First-principles data

| crystal | space group | case | functional | remark | Zr 3d binding energy shift with respect to the pristine bulk [eV] |
|---|---|---|---|---|---|
| monoclinic ZrO$_2$ | P2$_1$/c, No. 14 | $\mathrm{V_{O}}$-$\mathrm{Al_{Zr}}$ associate, charge -1, on the O site with 4 Zr at 2.15 to 2.27 Å, atom: Zr with 6 O at 2.07 to 2.30 Å, 2.1 Å from the defect | PBEsol ΔSCF on r2SCAN geometries | such values missed their lab check, which had only other elements | -1.12 |